{"compound": "substitutionally Bi-doped Σ5 (210)[001] symmetric tilt GB in fcc Al", "system": "one Bi atom per 0.18 nm² of boundary, pulled along its normal at 0 K with the lateral lattice held, 32-site bicrystal 4.0 Å across at its narrowest with boundaries 15 Å apart, strain counted from the clean bicrystal's length, tension positive", "method": "RPBE", "remark": "not fully relaxed", "normal stress at 21% strain [GPa]": 3.3, "normal stress at 24% strain [GPa]": 2.3}
{"compound": "the Σ9 (221)[1-10] symmetric tilt grain boundary in fcc Ag", "system": "pulled along its normal at 0 K with the lateral lattice held, 80-site bicrystal 5.8 Å across at its narrowest with boundaries 14 Å apart, 450 eV cutoff, strain counted from the clean bicrystal's length, tension positive", "method": "DFT-PBEsol", "remark": "not fully relaxed; a rearranged structure's, as it has already given way in part", "normal stress at 18% strain [GPa]": 6.3}
{"compound": "Σ7 (321)[-111] symmetric tilt grain boundary in fcc Cu", "system": "pulled along its normal at 0 K with the lateral lattice held, 50-site bicrystal 4.4 Å across at its narrowest with boundaries 12 Å apart, 450 eV cutoff, strain counted from the clean bicrystal's length, tension positive", "method": "DFT-PBEsol", "normal stress at 0% strain [GPa]": -0.2, "normal stress at 3% strain [GPa]": 5.6, "normal stress at 6% strain [GPa]": 10.1, "normal stress at 9% strain [GPa]": 13.7, "normal stress at 12% strain [GPa]": 16.4, "normal stress at 15% strain [GPa]": 17.4}
{"compound": "interstitial P at the Σ3 (111)[1-10] symmetric tilt grain boundary in bcc W", "system": "one P atom per 0.17 nm² of boundary, pulled along its normal at 0 K with the lateral lattice held, 30-site bicrystal 4.5 Å across at its narrowest with boundaries 14 Å apart, strain counted from the clean bicrystal's length, tension positive", "method": "DFT-PBEsol", "normal stress at 14.25% strain [GPa]": 26.2}
{"compound": "perfect crystal of L12 Al3Sc", "system": "pulled normal to (111) at 0 K with the lateral lattice held and no shear, in its smallest cell, which allows no slip, tension positive", "method": "DFT-PBEsol", "normal stress at 0% strain [GPa]": 0.0, "normal stress at 3% strain [GPa]": 5.0, "normal stress at 6% strain [GPa]": 9.0, "normal stress at 9% strain [GPa]": 11.8, "normal stress at 12% strain [GPa]": 13.6, "normal stress at 15% strain [GPa]": 15.0}
{"compound": "perfect bcc lattice of molybdenum", "system": "pulled normal to (110) at 0 K with the lateral lattice held and no shear, in its smallest cell, which allows no slip, tension positive", "method": "DFT-PBEsol", "normal stress at 30% strain [GPa]": 46.6, "normal stress at 33% strain [GPa]": 46.1, "normal stress at 36% strain [GPa]": 45.2}
{"compound": "perfect crystal of hcp Ru", "system": "pulled normal to (30-31) at 0 K with the lateral lattice held and no shear, in its smallest cell, which allows no slip, tension positive", "method": "DFT-r2SCAN", "normal stress at 0% strain [GPa]": -0.1, "normal stress at 3% strain [GPa]": 16.2, "normal stress at 6% strain [GPa]": 28.4, "normal stress at 9% strain [GPa]": 37.2, "normal stress at 12% strain [GPa]": 43.4, "normal stress at 15% strain [GPa]": 47.3}